Si(100)(2×1) with H–Si–Si–H dimers after replacement of H by I to a coverage of 6.8 × 10¹⁴ atoms/cm², recoil ejection of I from the surface, 3.732 eV I recoil perpendicular to and away from the surface, outermost site, 1 I–Si surface bond, cell area 1.18 nm², 0 K, one run; r²SCAN molecular dynamics; rise of the I (at 23.62 fs): 0.54 Å; rise of the I (at 47.47 fs): 1.01 Å; rise of the I (at 79.26 fs): 1.52 Å; rise of the I (at 122.98 fs): 2.03 Å; rise of the I (at 174.65 fs): 2.53 Å
monoclinic HfO2 [P21/c], V_O-Lu_Hf pair, charge 0, spin 1/2, on the O site with 3 Hf at a mean 2.08 Å, about C1 symmetry, nucleus: Lu with 6 O at 2.13 to 2.27 Å, part of the defect, 4.05 Å from the atom with the most spin; hybrid DFT (HSE06); net spin on the atom (in its Voronoi cell): 0.155 electrons; net s spin on the atom (in its PAW sphere): 0.009 electrons; net p spin on the atom (in its PAW sphere): 0.009 electrons; net d spin on the atom (in its PAW sphere): 0.038 electrons; net f spin on the atom (in its PAW sphere): 0.004 electrons